First-principles data

We ran transition-state theory with Eckart tunneling on r2SCAN-D4//ωB97X-D3(BJ) (ωB97X-V for some structures) on the gas-phase oxidative addition MoCp(CO)(NO) + CH4 → MoH(CH3)Cp(CO)(NO) (remark: the same calculation in ωB97M-V missed its lab check on rates; may be far slower at low pressure) and found that its log10 of the high-pressure-limit rate constant (cm³ molecule⁻¹ s⁻¹) at 100 °C is -11.6, its log10 of the high-pressure-limit rate constant (cm³ molecule⁻¹ s⁻¹) at 200 °C is -11.9, its log10 of the high-pressure-limit rate constant (cm³ molecule⁻¹ s⁻¹) at 300 °C is -12.1 and its log10 of the high-pressure-limit rate constant (cm³ molecule⁻¹ s⁻¹) at 400 °C is -12.2.

When an O atom (bonded to 3 Ga; 2.91 Å from the defect) at an O vacancy (charge 0; the missing O was bonded to 3 Ga; nearest metals Ga at 1.4 Å, Ga at 1.5 Å, Ga at 2.3 Å, Ga at 3.2 Å and Ga at 3.6 Å) in amorphous Ga2O3 is calculated with HSE06 on r2SCAN geometries (remark: such values missed their lab check; a learned potential made the glass; the sign means little, as η is near 1), the ¹⁷O QCC (C_Q) is 5.23 MHz.